DFT results

Crystal, System, Method, Remark, Result
the reaction Cu(dmap)2* → Cu(CH3N(CH3)CH2C(CH3)O)(dmap)* + H* on Cu(111), dmap: 1-dimethylamino-2-propoxide, r2SCAN+rVV10//rev-vdW-DF2, the same calculation in rev-vdW-DF2 missed its lab check, "activation energy from the adsorbed reactant 0.78 eV; Ea,app (from the gas-phase reactant) -1.86 eV"
the reaction CH2CHN(CH2)CH2* → CH2CHNCH2* + CH2* on Si-terminated NiSi2(111), -, r2SCAN+rVV10//rev-vdW-DF2, the same calculation in rev-vdW-DF2 missed its lab check, activation energy from the adsorbed reactant 1.48 eV
"H transfer from adsorbed cyclo[CH(SiH3)CHCHCHCH] to the Si-terminated RhSi(011) surface (MnP type, indexed with b < a < c) to form adsorbed cyclo[CH(SiH2)CHCHCHCH]", -, rev-vdW-DF2, "this method missed its lab check; a pose with a barely broken bond is lower; the barrier may be too low, as DFT didn't follow the whole path; it probably has a faster way to split", activation energy from the adsorbed reactant 0.11 eV
the reaction AlCpI* → Al(Cp)* + I* on Al-terminated Al3Ta(110), -, RPBE//rev-vdW-DF2, -, activation energy from the adsorbed reactant 0.18 eV
the reaction AlHCl* → AlCl* + H* on Ru(0001), -, rev-vdW-DF2, this method missed its lab check, activation energy from the adsorbed reactant 0.04 eV
reaction Ir(acac)2* → Ir(CH3C(O)CHC(CH2)O)(acac)* + H* on Al/Ir-terminated IrAl(110), acac: acetylacetonate, rev-vdW-DF2, this method missed its lab check, activation energy from the adsorbed reactant 0.42 eV
elementary step CH2NH* + * → CH2* + NH* on Al-terminated RuAl(100), -, r2SCAN+rVV10//rev-vdW-DF2, the same calculation in rev-vdW-DF2 missed its lab check, "activation energy from the adsorbed reactant 1.52 eV; Ea,app (from the gas-phase reactant) -0.17 eV"
the reaction CH3NCH* → CH3NC* + H* on Mo/N-terminated β-Mo2N(001), -, RPBE//rev-vdW-DF2, -, activation energy from the adsorbed reactant 0.49 eV
dissociation of adsorbed SiH2Br2 into SiH2Br* and Br* on Si-terminated NbSi2(10-12), -, rev-vdW-DF2, this method missed its lab check; it probably has a faster way to split, "activation energy from the adsorbed reactant 0.14 eV; Ea,app (from the gas-phase reactant) -0.92 eV"
CH2CH* → CH2* + CH* on the Si-terminated TiSi(210) surface (b < c < a), -, r2SCAN+rVV10//rev-vdW-DF2, the same calculation in rev-vdW-DF2 missed its lab check, activation energy from the adsorbed reactant 1.58 eV
dissociation of adsorbed SiF3I into SiF3* and I* on Si-terminated Mo3Si(110), -, rev-vdW-DF2, this method missed its lab check, "activation energy from the adsorbed reactant 0.17 eV; Ea,app (from the gas-phase reactant) -0.33 eV"
the reaction HI* → H* + I* on Si-terminated PtSi(011) (axes b < a < c), -, rev-vdW-DF2, this method missed its lab check; the saddle is mainly another motion than the bond's breaking; the top lies below the separated reactants or products, "activation energy from the adsorbed reactant -0.01 eV; Ea,app (from the gas-phase reactant) -0.29 eV"
the reaction CH3NC* → CH2NC* + H* on Mo(110), -, r2SCAN+rVV10//rev-vdW-DF2, the same calculation in rev-vdW-DF2 missed its lab check, activation energy from the adsorbed reactant 0.99 eV
dissociation of adsorbed SiHF3 into adsorbed SiF3 and H on Ir(111), -, rev-vdW-DF2, "this method missed its lab check; the path may rise further; it probably has a faster way to split; only an estimate, as no saddle converged", "activation energy from the adsorbed reactant 0.01 eV; Ea,app (from the gas-phase reactant) -0.21 eV"
the reaction CH3CH* → CH2CH* + H* on Pt(111), -, r2SCAN+rVV10//rev-vdW-DF2, the same calculation in rev-vdW-DF2 missed its lab check, activation energy from the adsorbed reactant 0.50 eV
the reaction Ta((CH3)3CN)(NH2)* → Ta((CH3)3CN)* + NH2* on N-terminated ε-TaN(10-11), -, rev-vdW-DF2, this method missed its lab check, activation energy from the adsorbed reactant 0.98 eV